HSE06 run on Bi3SbO7 (P-1) finished: net moment = 0.00 μB per atom
r2SCAN run on Al3Os (P42/mnm) finished: electronic permittivity by r2SCAN = 14.55
Boltzmann equation in r2SCAN, with Hg's mass set to 112.4 run on wurtzite-stannite HgCu2SiS4, temperature: 300, mass of: Hg, mass: 112.4 finished: mean lattice thermal conductivity at 300 K by the Boltzmann equation in r2SCAN, with one element's mass changed = 1.77 W/(m K), lattice thermal conductivity in its best direction at 300 K by the Boltzmann equation in r2SCAN, with one element's mass changed = 1.94 W/(m K), lattice thermal conductivity in its worst direction at 300 K by the Boltzmann equation in r2SCAN, with one element's mass changed = 1.46 W/(m K), ratio of the best direction's lattice thermal conductivity to the worst's at 300 K by the Boltzmann equation in r2SCAN, with one element's mass changed = 1.33, mean lattice thermal conductivity with one isotope of each element at 300 K by the Boltzmann equation in r2SCAN, with one element's mass changed = 1.78 W/(m K), mean width of the phonons, as a share of their frequency, at 300 K by the Boltzmann equation in r2SCAN, with one element's mass changed = 4.20 %
r2SCAN run on In3AgSr2 (P3m1) finished: ratio of the second-greatest to the greatest of the three principal plasma energies = 0.87, share of sunlight that a flat surface absorbs = 41 %, transmittance of daylight through a film 10 nm thick = 25 %, plasmonic quality −ε1/ε2 at 633 nm = 0.10, reflectance at 633 nm = 61 %, contrast of the reflectance between polarisations at 633 nm = 4 points
r2SCAN+rVV10 run on ZnMgTeS (R3m) finished: net moment = 0.00 μB per atom
HSE06 run on Ga2GeO5 (P-1) finished: calculated least direct gap = 4.70 eV, density = 5.72 g/cm³, energy above competing phases = 17 meV/atom [measured: Ga2GeO5 (Pnnm): density 4.98 g/cm³]
HSE06 run on SrCa2P2O8 (R-3m) finished: calculated least direct gap = 7.41 eV, density = 3.84 g/cm³, energy above competing phases = 34 meV/atom
r2SCAN+U run on BaCo2Si2O7 (C2/c) finished: net moment = 0.00 μB per atom
r2SCAN+rVV10 run on YSc3O6 (Ia-3) finished: density = 4.24 g/cm³, energy above competing phases = 32 meV/atom, cohesive energy = 7.29 eV/atom
r2SCAN run on EuIrZn2 (Cmcm) finished: shear modulus = 25 GPa, Young's modulus = 64 GPa
r2SCAN run on Os5Sc2B4 (Pbam) finished: density = 13.90 g/cm³, cohesive energy = 7.20 eV/atom, states at Fermi level = 0.15 per eV per atom
r2SCAN run on Cu5Pd4Sb (P-1) finished: volume = 13.9 Å³ per atom
r2SCAN run on Be2MgSe3 (Cmc21) finished: Debye mean of the sound speeds = 3.37 km/s, highest sound speed in any direction = 5.63 km/s, lowest sound speed in any direction = 2.81 km/s, acoustic impedance of a polycrystal = 21.2 MRayl, least lattice thermal conductivity at 300 K by Cahill's model = 0.79 W/(m K)
r2SCAN run on Y2W2O7 (R3m), (0001) surface finished: surface energy = 1.21 J/m²
r2SCAN, with independent particles run on Mg2B (P-3m1) finished: film's extinction coefficient k at 193 nm = 1.23, film's refractive index n at 193 nm = 1.49, thickness for an optical density of 3 at 193 nm = 88 nm
isotropic Eliashberg theory in r2SCAN run on ZnY4S2 (Cmcm) finished: superconducting temperature by isotropic Eliashberg theory = 1.3 K
r2SCAN+rVV10 run on Pb2ZrS4 (Pbam) finished: volume = 24.7 Å³ per atom
r2SCAN run on SrPdAs (P63/mmc) finished: energy of formation = -1.08 eV per atom
r2SCAN+U run on Ti12Cu9Er2O36 (P-3) finished: free path beyond which half of the heat is carried at 300 K by the Boltzmann equation in r2SCAN+U = 2.4 nm, share of the heat-carrying phonons' scattering that is by four-phonon collisions at 300 K by the Boltzmann equation in r2SCAN+U = 13.4 %
r2SCAN+rVV10 run on defect chalcopyrite Ga2CdTe4 (I-4) finished: bulk modulus = 33 GPa
r2SCAN+DMFT at 600 K with a fixed double counting run on Sn2Co21B6 (Fm-3m) finished: daylight transmittance of a metal's 10 nm film by DMFT = 27 %, paramagnet's gap in DMFT's optics = 0.0 eV, weight of the conductivity under 0.5 eV by DMFT, as a share of the bands' = 92 %, absorption coefficient at 5000 nm by DMFT = 32.4 per μm, reflectance at 5000 nm by DMFT = 86 %, solar absorptance of a flat surface by DMFT = 37.8 %
HSE06 run on GaHgON (Pca21) finished: calculated band gap = 1.90 eV
r2SCAN run on CuAu-type RhMn (remark: the magnetic order is undecided) finished: largest atomic moment = 3.88 μB, magnetisation = 0.00 T, size of the spin polarisation at Fermi level = 0.00 %, lead of parallel spins over the best other order = -2 meV per magnetic atom [measured: ordered moment 2.3 μB (tetragonal CuAu (L1_0) type, for Mn, 77 K, neutron diffraction)]
r2SCAN+U run on (10-12)-oriented Mn2SrBaO6 surface (P63/mmc) finished: surface energy = 1.17 J/m²
r2SCAN+rVV10 run on GaLa3Te6 (Cmc21) finished: lattice thermal conductivity in its best direction at 300 K by the Boltzmann equation in r2SCAN = 1.62 W/(m K)
r2SCAN+rVV10 run on Ta7BiO19 (P-6c2) finished: density = 8.84 g/cm³, energy above competing phases = -9 meV/atom, cohesive energy = 7.26 eV/atom
r2SCAN run on Ti2Cr2C3 (C2/m), no spin finished: energy of formation = -0.50 eV per atom
r2SCAN, with independent particles run on Fe2HoB2 (I4/mmm) finished: film's extinction coefficient k at 365 nm = 2.40, film's refractive index n at 365 nm = 2.54
r2SCAN run on Ga3LaSr (Cmcm), spin-orbit: if heavy finished: logarithmic mean energy of the phonons that couple in r2SCAN, with any correction for spin-orbit coupling = 10.8 meV, London penetration depth without defects in r2SCAN, with any correction for spin-orbit coupling = 111 nm, coherence length without defects in r2SCAN, with any correction for spin-orbit coupling = 113 nm, spread of the superconducting gap over the Fermi surface in r2SCAN, with any correction for spin-orbit coupling = 52 %, product of λ and the phonons' mean square energy in r2SCAN, with any correction for spin-orbit coupling = 101 meV²
r2SCAN run on Ga5Co3Ho2 (Ibam) finished: density = 8.90 g/cm³, energy above competing phases = 27 meV/atom, states at Fermi level = 0.37 per eV per atom
Boltzmann equation in r2SCAN+rVV10, with Sc's mass set to 127.6 run on Sc4GeTe4 (C2/m), temperature: 300, mass of: Sc, mass: 127.6 (remark: without scattering by electrons) finished: mean lattice thermal conductivity at 300 K by the Boltzmann equation in r2SCAN, with one element's mass changed = 4.18 W/(m K), lattice thermal conductivity in its best direction at 300 K by the Boltzmann equation in r2SCAN, with one element's mass changed = 5.60 W/(m K), lattice thermal conductivity in its worst direction at 300 K by the Boltzmann equation in r2SCAN, with one element's mass changed = 3.38 W/(m K), ratio of the best direction's lattice thermal conductivity to the worst's at 300 K by the Boltzmann equation in r2SCAN, with one element's mass changed = 1.66, mean lattice thermal conductivity with one isotope of each element at 300 K by the Boltzmann equation in r2SCAN, with one element's mass changed = 4.25 W/(m K), lattice thermal conductivity along a at 300 K by the Boltzmann equation in r2SCAN, with one element's mass changed = 3.39 W/(m K)
r2SCAN with independent particles and HSE06's gap, where absorption reaches 1 per μm run on MgGe2O5 (Pbam) (remark: 0.54 eV above the gap) finished: photon energy at which absorption reaches 1 per μm = 5.40 eV